First-principles data

When atomic I adsorbed on Mo/Si-terminated tetragonal MoSi2(110) is calculated with detailed balance with unit sticking on RPBE//rev-vdW-DF2 (remark: the same calculation in rev-vdW-DF2 missed its lab check on binding energies), the log10(k_des/s⁻¹) at 200 °C is -10.6, the log10(k_des/s⁻¹) at 300 °C is -6.3 and the log10(k_des/s⁻¹) at 400 °C is -3.3.
When SiF2 adsorbed on Ir(211) is calculated with detailed balance with unit sticking on r2SCAN+rVV10//rev-vdW-DF2 (remark: the same calculation in rev-vdW-DF2 missed its lab check on binding energies), the log10(k_des/s⁻¹) at 200 °C is -24.7, the log10(k_des/s⁻¹) at 300 °C is -17.5 and the log10(k_des/s⁻¹) at 400 °C is -12.4.
When MoOBr3 adsorbed on the Mo(321) surface is calculated with detailed balance with unit sticking on optB88-vdW//rev-vdW-DF2 (remark: the same calculation in rev-vdW-DF2 missed its lab check on binding energies; some starts fell apart, so it may be short-lived), the log10(k_des/s⁻¹) at 200 °C is -51.6, the log10(k_des/s⁻¹) at 300 °C is -39.3 and the log10(k_des/s⁻¹) at 400 °C is -30.7.
We ran detailed balance with unit sticking on rev-vdW-DF2 on HN(CH3)2 adsorbed on Al-terminated γ-TiAl(110) (remark: this method missed its lab check on binding energies) and found that its log10(k_des/s⁻¹) at 200 °C is 5.6, its log10(k_des/s⁻¹) at 300 °C is 7.5 and its log10(k_des/s⁻¹) at 400 °C is 8.8.
When Ti(CH3)2Cp2 adsorbed on Si-terminated C49-TiSi2(021) (axes a < c < b) is calculated with detailed balance with unit sticking on r2SCAN+rVV10//rev-vdW-DF2 (remark: the same calculation in rev-vdW-DF2 missed its lab check on binding energies), the log10(k_des/s⁻¹) at 200 °C is 3.9, the log10(k_des/s⁻¹) at 300 °C is 6.3 and the log10(k_des/s⁻¹) at 400 °C is 8.0.
When CH3C(CH2)OH adsorbed on the Ru(10-11) surface is calculated with detailed balance with unit sticking on r2SCAN+rVV10//rev-vdW-DF2 (remark: the same calculation in rev-vdW-DF2 missed its lab check on binding energies), the log10(k_des/s⁻¹) at 200 °C is -3.5, the log10(k_des/s⁻¹) at 300 °C is 0.3 and the log10(k_des/s⁻¹) at 400 °C is 2.9.
We ran detailed balance with unit sticking on rev-vdW-DF2 on Ni(dmap)2 adsorbed on Al/Ni-terminated NiAl(110) (dmap: 1-dimethylamino-2-propoxide) (remark: this method missed its lab check on binding energies) and found that its log10(k_des/s⁻¹) at 200 °C is -3.3, its log10(k_des/s⁻¹) at 300 °C is 0.3 and its log10(k_des/s⁻¹) at 400 °C is 2.8.
When Rh(Me-amd)(CO)2 adsorbed on Rh(111) (Me-amd: N,N'-dimethylacetamidinate) is calculated with detailed balance with unit sticking on RPBE//rev-vdW-DF2 (remark: the same calculation in rev-vdW-DF2 missed its lab check on binding energies), the log10(k_des/s⁻¹) at 200 °C is 10.3, the log10(k_des/s⁻¹) at 300 °C is 12.0 and the log10(k_des/s⁻¹) at 400 °C is 13.2.
When Al(CH3)2F(ads) on CoAl(110) with Al/Co termination is calculated with detailed balance with unit sticking on optB88-vdW//rev-vdW-DF2 (remark: the same calculation in rev-vdW-DF2 missed its lab check on binding energies; some starts fell apart, so it may be short-lived), the log10(k_des/s⁻¹) at 200 °C is 3.8, the log10(k_des/s⁻¹) at 300 °C is 6.1 and the log10(k_des/s⁻¹) at 400 °C is 7.8.
We ran detailed balance with unit sticking on rev-vdW-DF2 on SiF3I adsorbed on Si-terminated IrSi(011) (axes b < a < c) (remark: this method missed its lab check on binding energies) and found that its log10(k_des/s⁻¹) at 200 °C is 12.3, its log10(k_des/s⁻¹) at 300 °C is 12.9 and its log10(k_des/s⁻¹) at 400 °C is 13.3.
When NO adsorbed on Co/Si-terminated CoSi2(110) is calculated with detailed balance with unit sticking on r2SCAN+rVV10//rev-vdW-DF2 (remark: the same calculation in rev-vdW-DF2 missed its lab check on binding energies), the log10(k_des/s⁻¹) at 200 °C is -5.7, the log10(k_des/s⁻¹) at 300 °C is -2.0 and the log10(k_des/s⁻¹) at 400 °C is 0.6.
When SiF2 adsorbed on W(110) is calculated with detailed balance with unit sticking on optB88-vdW//rev-vdW-DF2 (remark: the same calculation in rev-vdW-DF2 missed its lab check on binding energies), the log10(k_des/s⁻¹) at 200 °C is -8.0, the log10(k_des/s⁻¹) at 300 °C is -3.7 and the log10(k_des/s⁻¹) at 400 °C is -0.7.
When SiH3CH3(ads) on NiSi(111) with Ni/Si termination is calculated with detailed balance with unit sticking on r2SCAN+rVV10//rev-vdW-DF2 (remark: the same calculation in rev-vdW-DF2 missed its lab check on binding energies), the log10(k_des/s⁻¹) at 200 °C is 10.7, the log10(k_des/s⁻¹) at 300 °C is 11.3 and the log10(k_des/s⁻¹) at 400 °C is 11.8.
When CH3CHCH2 adsorbate on TaSi2(10-12), Si-terminated is calculated with detailed balance with unit sticking on optB88-vdW//rev-vdW-DF2 (remark: the same calculation in rev-vdW-DF2 missed its lab check on binding energies), the log10(k_des/s⁻¹) at 200 °C is 7.9, the log10(k_des/s⁻¹) at 300 °C is 9.7 and the log10(k_des/s⁻¹) at 400 °C is 10.9.